1. ZnGa2Te3Se [P1]: r2SCAN+SOC ratio of electrical conductivity to relaxation time along the highest-conductivity axis at 600 K without doping 3.6e-05 ×10¹⁸ per Ω m s, ratio of electrical conductivity to relaxation time along the highest-conductivity axis at 900 K without doping 0.0036 ×10¹⁸ per Ω m s, undoped σ/τ along the second-best conducting axis at 600 K 3e-05 ×10¹⁸ per Ω m s, undoped σ/τ along the second-best conducting axis at 900 K 0.0030 ×10¹⁸ per Ω m s, lowest principal conductivity over scattering time at 600 K without doping 1.2e-05 ×10¹⁸ per Ω m s, lowest principal conductivity over scattering time at 900 K without doping 0.0014 ×10¹⁸ per Ω m s